LDA predicts that a (0001) slab of La (thickness ≈ 12 Å) has a WF of 3.48 eV.
PBE gives a (110) slab of Li2GaPTe (around 10 Å in thickness, indices relative to the ordered structure's axes, outermost Li exchanged for Ag) a WF of 4.86 eV.
revPBE gives the (10-10) surface of IrCuAl2 (#186) (10.8 Å thick film) a WF of 3.71 eV.
LDA gives the (100) surface of Mo2AsP (Pmn21) (6.6 Å film) a WF of 4.49 eV.
r2SCAN+rVV10 gives the (001) surface of CrB-type SrSi (Cmcm) (12.2 Å film) a WF of 2.95 eV.
PBE+D3(BJ) predicts that a nanosheet of HfTiS2Se2 (#6) (1 ML) has a WF of 5.37 eV.
r²SCAN predicts that the (010) surface of Ti3CrN4 (C2/m) (4.4 Å film) (remark: doubtful) has a WF of 3.64 eV.
PBEsol gives the (111) surface of PtAg3 (#221) (4.6 Å thick film) a WF of 5.06 eV.
PBEsol predicts that the (10-10) surface of Ti3CN2 (#164) (5.2 Å thick film) has a WF of 3.81 eV.
PBE gives the (100) surface of PdF4 (#109) (9.9 Å thick film) a WF of 8.57 eV.
r²SCAN gives the (010) surface of Pd2Au3Ag (#12) (12.8 Å thick film) a WF of 4.83 eV.
LDA predicts that the (111) surface of B32 LiZn (10.5 Å thick film) has a WF of 4.27 eV.
PBEsol predicts that the (0001) surface of Ru3Ga (#194) (4.3 Å thick film) has a WF of 4.90 eV.
PBE gives the (010) surface of HfTiSi2 (Pmc21) (10.3 Å film) a WF of 3.93 eV.
PBE gives the (001) surface of B20 RuSi (21.3 Å thick film) a WF of 4.66 eV.
PBE gives the (10-10) surface of ordered Hf0.5Ti0.5C (#166) (4.6 Å thick film) a WF of 3.64 eV.
revPBE gives the (110) surface of MoGeSi (I4mm) (4.6 Å film) a WF of 4.24 eV.
r²SCAN predicts that the (110) surface of B2 CoAl (#221) (10.0 Å thick film) has a WF of 4.94 eV.
PBEsol predicts that the (001) surface of FeAs4 (C2/c) (20.7 Å film) (remark: doubtful) has a WF of 4.90 eV.
PW91 gives the (100) surface of TaTiSi2 (#65) (3.6 Å thick film) a WF of 3.64 eV.
PBE+D3(BJ) predicts that a nanosheet of YCl (#166) (2L) has a WF of 4.76 eV.
revPBE gives the (100) surface of PtCuAl4 (#97) (12.1 Å thick film) a WF of 4.04 eV.
vdW-DF predicts that the (110) surface of WNi4 (I4/m) (8.0 Å film) has a WF of 4.05 eV.
PBE gives the (110) surface of CaB6 (Pm-3m) (11.7 Å film) a WF of 5.07 eV. In experiments on CaB6 (Pm-3m), the work function is 2.86 eV (thermionic emission).
PBE+D3(BJ) gives a nanosheet of NbWS4 (#8) (1 ML) a WF of 5.87 eV.
PBEsol gives the (010) surface of ordered Ta0.75Nb0.25 (#65) (9.4 Å thick film) a WF of 4.82 eV.
PBE predicts that the (10-10) surface of TiMoN2 (#164) (7.4 Å thick film) has a WF of 4.23 eV.
LDA gives the (100) surface of IrSbS (Pmn21) (9.6 Å film) a WF of 5.29 eV.
PBEsol gives the (110) surface of TaNiSi (F-43m) (7.9 Å film) a WF of 4.91 eV.
WC predicts that the (010) surface of MnCoP (#62) (6.9 Å thick film) has a WF of 4.30 eV.
optB86b-vdW gives the (001) surface of B1 ZrN (15.9 Å thick film) a WF of 2.55 eV. In experiments on ZrN (Fm-3m), the work function is 3.9 eV.
PBEsol gives the (100) surface of ordered Hf0.5Zr0.5Si (#31) (7.5 Å thick film) a WF of 3.63 eV.